Q: What does r2SCAN+rVV10 give for a single Ir adatom on Si(111), with one Cl on each top Si atom (remark: the saddle lies beneath the surface; may depend on the cell and k-mesh)?
A: The shortest adatom–Si bond length at the saddle point of the hop with the lowest activation energy is 2.29 angstrom, the height h at the TS of the most favorable hop, above the top atom of the clean surface is -3.21 angstrom and the magnitude of the adatom's Hirshfeld spin moment at the transition state of the lowest-barrier hop is 0.10 μ_B.